DFT results

the aqueous equilibrium [SiO2(C2H3O2)(OH)]²⁻ + C2H4O2 + H2O ⇌ [Si(C2H3O2)2(OH)4]²⁻, ligand, in any protonation state: acetate
functional: DLPNO-CCSD(T)/CBS//B3LYP-D4 plus ωB97M-V/SMD solvation with no outer waters
remark: not checked against measurements, and ωB97M-V/SMD's mean absolute error on binding constants is 8.1 log units
common logarithm of the reaction equilibrium constant at 25 °C: 3.3

the aqueous equilibrium [WO2(C3H3O4)(OH)(H2O)] + C3H4O4 ⇌ [WO2(C3H3O4)2(H2O)] + H2O, ligand, in any protonation state: malonate
functional: LC-ωPBE-D3(BJ)/SMD//B3LYP-D4 with no outer waters
remark: not checked against measurements, and ωB97M-V/SMD's mean absolute error on binding constants is 8.1 log units
common logarithm of the reaction equilibrium constant at 25 °C: -4.2

[SiO(OH)₃]⁻ + C₆H₆O₂ = [Si(C₆H₄O₂)(OH)₃]⁻ + H₂O (aqueous), ligand, in any protonation state: catecholate
functional: PBE0-D3(BJ)/SMD//B3LYP-D4 with no outer waters
remark: not checked against measurements, and ωB97M-V/SMD's mean absolute error on binding constants is 8.1 log units
common logarithm of the reaction equilibrium constant at 25 °C: 6.0

aqueous complexation of [MoO₂(OH)₂(H₂O)] by H₄SiO₄ to produce [MoO₂(H₃SiO₄)(OH)(H₂O)₂], ligand, in any protonation state: silicate
functional: r2SCAN-D4/SMD//B3LYP-D4 with no outer waters
remark: not checked against measurements, and ωB97M-V/SMD's mean absolute error on binding constants is 8.1 log units
common logarithm of the reaction equilibrium constant at 25 °C: -0.3

[GeF₂(OH)₃]⁻ + HF = [GeF₃(OH)₂]⁻ + H₂O (aqueous)
functional: ωB97M-V/SMD//B3LYP-D4 with 12 explicit outer waters plus a DLPNO-CCSD(T) correction found without them
remark: not checked against measurements, and ωB97M-V/SMD's mean absolute error on binding constants is 1.8 log units
common logarithm of the reaction equilibrium constant at 25 °C: 2.3

[VO₂(OH)₂]⁻ + C₂H₅NO₂ = [VO₂(C₂H₄NO₂)(OH)]⁻ + H₂O (aqueous), ligand, in any protonation state: glycinate
functional: LC-ωPBE-D3(BJ)/SMD//B3LYP-D4 with no outer waters
remark: not checked against measurements, and ωB97M-V/SMD's mean absolute error on binding constants is 8.1 log units
common logarithm of the reaction equilibrium constant at 25 °C: 0.7

solution equilibrium [Sn(OH)₆]^2- + C₂H₂O₄ <=> [Sn(C₂O₄)(OH)₄]^2- + 2 H₂O with water as the solvent, ligand, in any protonation state: oxalate
functional: PBE0-D3(BJ)/SMD//B3LYP-D4 with no outer waters
remark: not checked against measurements, and ωB97M-V/SMD's mean absolute error on binding constants is 8.1 log units
common logarithm of the reaction equilibrium constant at 25 °C: 23.9

aqueous-phase reaction [Hf(OH)₂(H₂O)₆]²⁺ + C₆H₆O₂ → [Hf(C₆H₅O₂)(OH)(H₂O)₅]²⁺ + 2 H₂O, ligand, in any protonation state: catecholate
functional: PBE0-D3(BJ)/SMD//B3LYP-D4 with no outer waters
remark: not checked against measurements, and ωB97M-V/SMD's mean absolute error on binding constants is 8.1 log units
common logarithm of the reaction equilibrium constant at 25 °C: 3.4

aqueous complexation reaction [TiO(H₂O)₅]2+ + C₂H₄O₂ = [TiO(C₂H₄O₂)(H₂O)₄]2+ + H₂O, ligand, in any protonation state: acetate
functional: ωB97M-V/SMD//B3LYP-D4 with no outer waters
remark: not checked against measurements, and ωB97M-V/SMD's mean absolute error on binding constants is 8.1 log units
common logarithm of the reaction equilibrium constant at 25 °C: -2.8
standard reaction Gibbs energy at 25 °C: 15.9 kJ/mol

aqueous equilibrium [Ti(OH)4(H2O)2] + H3P2O7⁻ + H⁺ ⇌ [TiO(H2P2O7)(H2O)3] + 2 H2O, ligand, in any protonation state: pyrophosphate
functional: PBE0-D3(BJ)/SMD//B3LYP-D4 with no outer waters and a literature proton hydration energy
remark: not checked against measurements, and ωB97M-V/SMD's mean absolute error on binding constants is 8.1 log units
common logarithm of the reaction equilibrium constant at 25 °C: 18.1

the aqueous equilibrium [Hf(O2)(OH)4(H2O)]²⁻ + H2O2 ⇌ [Hf(HO2)(O2)(OH)3(H2O)]²⁻ + H2O, ligand, in any protonation state: peroxide
functional: LC-ωPBE-D3(BJ)/SMD//B3LYP-D4 with no outer waters
remark: not checked against measurements, and ωB97M-V/SMD's mean absolute error on binding constants is 8.1 log units
common logarithm of the reaction equilibrium constant at 25 °C: 2.0

the aqueous equilibrium [SbCl3(OH)]⁻ + Cl⁻ + H⁺ ⇌ [SbCl4(H2O)]⁻
functional: DLPNO-CCSD(T)/CBS//B3LYP-D4 plus ωB97M-V/SMD solvation with no outer waters and a literature proton hydration energy
remark: not checked against measurements, and ωB97M-V/SMD's mean absolute error on binding constants is 8.1 log units
common logarithm of the reaction equilibrium constant at 25 °C: 5.0

formation of [Ta(CHO₂)(OH)₄(H₂O)] and H₂O from [TaO(OH)₃(H₂O)₂] and CH₂O₂ in aqueous solution, ligand, in any protonation state: formate
functional: ωB97M-V/SMD//B3LYP-D4 with 12 explicit outer waters plus a DLPNO-CCSD(T) correction found without them
remark: not checked against measurements, and ωB97M-V/SMD's mean absolute error on binding constants is 1.8 log units
common logarithm of the reaction equilibrium constant at 25 °C: -1.3

the aqueous equilibrium [Ti(OH)4(H2O)2] + NH3 ⇌ [Ti(NH3)(OH)4] + 2 H2O
functional: ωB97M-V/SMD//B3LYP-D4 with 12 explicit outer waters
remark: not checked against measurements, and ωB97M-V/SMD's mean absolute error on binding constants is 1.8 log units
common logarithm of the reaction equilibrium constant at 25 °C: 3.4
standard reaction Gibbs energy at 25 °C: -19.6 kJ/mol

formation of [HfF₄(H₂O)₂] and H₂O from [HfF₃(OH)(H₂O)₂] and HF in aqueous solution
functional: ωB97M-V/SMD//B3LYP-D4 with no outer waters
remark: not checked against measurements, and ωB97M-V/SMD's mean absolute error on binding constants is 8.1 log units
common logarithm of the reaction equilibrium constant at 25 °C: 10.4
standard reaction Gibbs energy at 25 °C: -59.3 kJ/mol

formation of [As(H₂PO₄)(OH)₂] and H₂O from [As(OH)₃] and H₃PO₄ in aqueous solution, ligand, in any protonation state: phosphate
functional: ωB97M-V/SMD//B3LYP-D4 with no outer waters
remark: not checked against measurements, and ωB97M-V/SMD's mean absolute error on binding constants is 8.1 log units
common logarithm of the reaction equilibrium constant at 25 °C: 0.2
standard reaction Gibbs energy at 25 °C: -1.4 kJ/mol

uptake of H⁺ and Cl⁻ ions by the [SbCl(OH)₃]⁻ anion in aqueous medium to form [SbCl₂(OH)₂]⁻ plus H₂O
functional: LC-ωPBE-D3(BJ)/SMD//B3LYP-D4 with no outer waters and a literature proton hydration energy
remark: not checked against measurements, and ωB97M-V/SMD's mean absolute error on binding constants is 8.1 log units
common logarithm of the reaction equilibrium constant at 25 °C: 11.5

[MoO₂(PO₄)(OH)(H₂O)]²⁻(aq) + H₃PO₄(aq) ⇌ [MoO₂(HPO₄)(H₂PO₄)(OH)(H₂O)]²⁻(aq), ligand, in any protonation state: phosphate
functional: PBE0-D3(BJ)/SMD//B3LYP-D4 with no outer waters
remark: not checked against measurements, and ωB97M-V/SMD's mean absolute error on binding constants is 8.1 log units
common logarithm of the reaction equilibrium constant at 25 °C: 6.9

[SiF(OH)₄]⁻ + HF = [SiF₂(OH)₃]⁻ + H₂O (aqueous)
functional: ωB97M-V/SMD//B3LYP-D4 with 12 explicit outer waters plus a DLPNO-CCSD(T) correction found without them
remark: not checked against measurements, and ωB97M-V/SMD's mean absolute error on binding constants is 1.8 log units
common logarithm of the reaction equilibrium constant at 25 °C: 5.8

formation of [Si(C₂H₅O₂)(OH)₃] and H₂O from [Si(OH)₄] and C₂H₆O₂ in aqueous solution, ligand, in any protonation state: ethylene glycol
functional: ωB97M-V/SMD//B3LYP-D4 with 12 explicit outer waters plus a DLPNO-CCSD(T) correction found without them
remark: not checked against measurements, and ωB97M-V/SMD's mean absolute error on binding constants is 1.8 log units
common logarithm of the reaction equilibrium constant at 25 °C: -1.6

formation of [ZrF₂(OH)₂(H₂O)₂] and H₂O from [ZrF(OH)₃(H₂O)₂] and HF in aqueous solution
functional: PBE0-D3(BJ)/SMD//B3LYP-D4 with 12 explicit outer waters
remark: not checked against measurements, and ωB97M-V/SMD's mean absolute error on binding constants is 1.8 log units
common logarithm of the reaction equilibrium constant at 25 °C: 8.6

uptake of H⁺ and Cl⁻ ions by the [NbOCl(OH)₃(H₂O)]⁻ anion in aqueous medium to form [NbOCl₂(OH)₂(H₂O)]⁻ plus H₂O
functional: PBE0-D3(BJ)/SMD//B3LYP-D4 with no outer waters and a literature proton hydration energy
remark: not checked against measurements, and ωB97M-V/SMD's mean absolute error on binding constants is 8.1 log units
common logarithm of the reaction equilibrium constant at 25 °C: 10.0

formation of [VF₅(H₂O)] and H₂O from [VOF₃(HF)(H₂O)] and HF in aqueous solution
functional: PBE0-D3(BJ)/SMD//B3LYP-D4 with no outer waters
remark: not checked against measurements, and ωB97M-V/SMD's mean absolute error on binding constants is 8.1 log units
common logarithm of the reaction equilibrium constant at 25 °C: -12.4

aqueous complexation reaction [TiO(H₂O)₅]2+ + C₂H₂O₄ = [TiO(C₂H₂O₄)(H₂O)₄]2+ + H₂O, ligand, in any protonation state: oxalate
functional: ωB97M-V/SMD//B3LYP-D4 with 12 explicit outer waters
remark: not checked against measurements, and ωB97M-V/SMD's mean absolute error on binding constants is 1.8 log units; a structure keeps a stray imaginary mode
common logarithm of the reaction equilibrium constant at 25 °C: 2.1
standard reaction Gibbs energy at 25 °C: -11.9 kJ/mol